DFT results

Calculations on Ni3Fe5B4 (Amm2, orthorhombic) with r²SCAN yield a net magnetic moment μ of 0.97 Bohr magnetons per atom.
With HSE12, we obtain for CrAsTe (1 0 0) (Pca2_1, orthorhombic) (film 12.6 angstroms in thickness) a net magnetic moment μ of 1.00 Bohr magnetons per atom.
With r²SCAN, we obtain for the (10-10) surface of Ti3Co2Cu (P-3m1) (14.5 Å film) (remark: doubtful) a net magnetic moment μ of 0.14 Bohr magnetons per atom.
With r²SCAN, we obtain for Rh12PtCo2 (I4/m, tetragonal) a net magnetic moment μ of 0.50 Bohr magnetons per atom.
With r²SCAN, we obtain for NiPd2VGe2 (0 0 1) (P2_1/m, monoclinic) (film 14.4 angstroms in thickness) a net magnetic moment μ of 0.19 Bohr magnetons per atom.
Calculations on TaNiO4 (1 1 0) (I4_1md, tetragonal) (film 11.6 angstroms in thickness) with PBEsol yield a net magnetic moment μ of 0.17 Bohr magnetons per atom.
Calculations on a (110) surface slab of Al4CoIr5 (around 8 angstroms thick, outermost cobalt swapped out for copper) with HSE06 (remark: doubtful: the cells may be in different spin or electronic states, so their differences needn't come from the stated change) yield a net magnetic moment μ of 0.14 Bohr magnetons per atom.
Calculations on InPdU (P-62m, hexagonal) with r²SCAN yield a net magnetic moment μ of 0.87 Bohr magnetons per atom. Measurements on it find a saturation moment per atom of 0.05 μB (Fe2P type, polycrystal, 4.2 K, spontaneous moment).